DFT results

MgPt$_2$In$_3$ in R3m, rhombohedral by PET-OMat-S (machine-learned potential) -> formation energy from the elements -0.55 eV/atom
HfVS4 in P-4m2 by vdW-DF -> formation energy from the elements -1.16 eV/atom
NbZrCN in R3m, rhombohedral by TPSS (remark: doubtful: it includes the strain energy of another functional's geometry) -> formation energy from the elements -1.21 eV/atom
GeSi$_2$C$_3$ in P3m1, trigonal by PET-MAD-S 1.6 (machine-learned potential) (remark: doubtful: it includes the strain energy of another functional's geometry) -> formation energy from the elements 0.57 eV/atom
CoNiB$_2$ in P4/mmm, tetragonal by MACE-MPA-0 (machine-learned potential) -> formation energy from the elements -0.10 eV/atom
Ga$_2$AlB$_3$N$_6$ in Amm2, orthorhombic by optB88-vdW (remark: doubtful: it includes the strain energy of another functional's geometry) -> formation energy from the elements -0.67 eV/atom
YScIn2N4 in P2/m by PBEsol -> formation energy from the elements -0.88 eV/atom
InTlTe in Pnma by PBEsol -> formation energy from the elements -0.16 eV/atom
InGaAlAs$_3$ in P1, triclinic by PBEsol -> formation energy from the elements -0.30 eV/atom
NiSi$_2$ in I4/mmm, tetragonal by PBE -> formation energy from the elements 0.01 eV/atom; vs experiment: NiSi2 (Fm-3m): formation enthalpy -94.5 kJ/mol (298 K)
WMo2ReSe8 in Pmm2 by LDA -> formation energy from the elements -0.53 eV/atom
IrRuGe$_2$ in Pmc2$_1$, orthorhombic by LDA (remark: doubtful: it includes the strain energy of another functional's geometry) -> formation energy from the elements -0.28 eV/atom
HfTi3O8 in Immm by PBEsol (remark: doubtful: it includes the strain energy of another functional's geometry) -> formation energy from the elements -3.23 eV/atom
Ag$_4$Cr$_2$O$_5$ in Fddd, orthorhombic by PBE+U -> formation energy from the elements -1.03 eV/atom
Na$_3$SbO$_3$ in I$\bar{4}$3m, cubic by PBEsol -> formation energy from the elements -1.60 eV/atom
Pb$_2$TiSnO$_6$ in I4mm, tetragonal by r2SCAN -> formation energy from the elements -2.08 eV/atom